Computed values

With DFT-r2SCAN, we obtain for BaPdGaAl (space group R3m, rhombohedral) a volume of 25 Å³ per atom.
Calculations on CaCo(SO4)2 (space group C2/m) with r²SCAN+U shifted to the HSE06 gap yield a refractive index at 589 nm (along b) of 1.65, a refractive index at 589 nm (at 22° from a) of 1.66 and a refractive index at 589 nm (at 25° from c) of 1.68.
With DFT-r2SCAN, we obtain for Fr2HgF5 (space group P4/mmm, tetragonal) a largest spin moment within a sphere of 0.33 μB.
Calculations on Y2MgSn2 (space group P4/mbm, tetragonal) with DFT-r2SCAN yield a field gradient Vzz (Y) of 2.77 ×10²¹ V/m², a field gradient's asymmetry (Y) of 0.89, a field gradient Vzz (Mg) of -0.10 ×10²¹ V/m², a field gradient's asymmetry (Mg) of 0.00, a quadrupole coupling size (Mg) of 0.459 MHz and a highest NQR line (Mg) of 0.138 MHz.
With DFT-r2SCAN, we obtain for La3Ni2Rh6Pt (space group R-3m, rhombohedral) a permittivity at 633 nm (ε1) of -9.7 and a permittivity at 633 nm (ε2) of 28.
With r²SCAN+rVV10, we obtain for NiHfTe2 (space group Cmce, orthorhombic) a mean Bader basin volume (Ni) of 13.4 Å³, a mean Bader basin volume (Hf) of 14.2 Å³ and a mean Bader basin volume (Te) of 34.9 Å³.
Calculations on Ba2GeTe5 (space group Cm) with r²SCAN+rVV10 yield a shear modulus of 8.3 GPa, a Young's modulus of 22.5 GPa, a Poisson ratio of 0.35, a density of 5.41 g/cm³, a hydrostatic bulk modulus of 24.1 GPa and a universal anisotropy index of 8.9. In experiments on Ba2GeTe5 (orthorhombic), the density is 5.863 g/cm³ (single crystal, X-ray density).
Calculations on ScZrC (space group P21/c, monoclinic) with DFT-r2SCAN yield a states at the Fermi level per eV per atom of its element (Sc 3d) of 0.78, a states at the Fermi level per eV per atom of its element (Zr 4d) of 1.01 and a states at the Fermi level per eV per atom of its element (C 2p) of 0.090.
Calculations on Fe2ZrIn (space group Pmma, orthorhombic) with DFT-r2SCAN yield a largest spin moment within a sphere of 2.55 μB and a best other order less best altermagnet of -283 meV per magnetic atom.
With DFT-HSE06, we obtain for La6As2TeS3 (space group C2/m, monoclinic) a calculated band gap with spin-orbit coupling of 0.00 eV.
With r²SCAN+rVV10, we obtain for Ti2VTe6 (space group C2/m, monoclinic) an elastic constant (C46) of 9.4 GPa.
With DFT-r2SCAN, we obtain for Hf6CoAs2 (space group P-62m, hexagonal) a plasma frequency of 3.54 eV, a rms Fermi velocity of 4.09 ×10⁵ m/s, a resistivity times mean free path of 16.2 ×10⁻¹⁶ Ω m², a lowest plasma frequency of 1.98 eV, a highest plasma frequency of 5.45 eV and a resistivity times mean free path along best axis of 6.97 ×10⁻¹⁶ Ω m².